Simulation summary

orthorhombic Ge<sub>2</sub>Sn<sub>2</sub>S<sub>3</sub>Te (Pmmm)
functional: DFT-PBE
formation energy: -0.22 eV per atom

BaVO3 (P1)
functional: PBE+U
formation energy: -2.88 eV per atom

RuIr2NiSi8 (Cm)
functional: PET-OMat-S (machine-learned potential)
formation energy: -0.42 eV per atom

hexagonal InGaTe<sub>2</sub> (P-6m2)
functional: PBE+D3
remark: doubtful: it includes the strain energy of another functional's geometry
formation energy: -0.34 eV per atom

tetragonal Ge<sub>3</sub>ZrTi<sub>2</sub>O<sub>9</sub> (P4/mmm)
functional: SevenNet-0 (machine-learned potential)
formation energy: -1.96 eV per atom

orthorhombic CsNiFeF<sub>6</sub> (Imma)
functional: PBE+U
formation energy: -2.71 eV per atom

orthorhombic Cd<sub>4</sub>HgTe<sub>5</sub> (Imm2)
functional: DFT-PBEsol
formation energy: -0.33 eV per atom

hexagonal tungsten phosphide (WP) (P-6m2)
functional: DFT-PBEsol
formation energy: -0.49 eV per atom

rhombohedral Ba<sub>4</sub>PtO<sub>6</sub> (R-3c)
functional: DFT-PBEsol
formation energy: -2.20 eV per atom

tetragonal Ru<sub>2</sub>CoNiSi<sub>8</sub> (P4mm)
functional: PET-OMat-S (machine-learned potential)
formation energy: -0.35 eV per atom

tetragonal NaLaZr<sub>2</sub>O<sub>6</sub> (P4/mmm)
functional: DFT-PBEsol
formation energy: -3.21 eV per atom

trigonal WMoS<sub>2</sub>Se<sub>2</sub> (P3m1)
functional: DFT-r2SCAN
remark: doubtful: it includes the strain energy of another functional's geometry
formation energy: -0.79 eV per atom

LuTaO4 (P-4m2)
functional: DFT-PBE
formation energy: -3.00 eV per atom

rhombohedral Cs<sub>4</sub>Fe<sub>3</sub>CoF<sub>12</sub> (R-3m)
functional: PBE+U
formation energy: -2.73 eV per atom

orthorhombic DyMn<sub>2</sub>CP (Cmcm)
functional: DFT-PBE
formation energy: -0.71 eV per atom

hexagonal Ni<sub>2</sub>SeS (P-6m2)
functional: DFT-PBE
formation energy: -0.23 eV per atom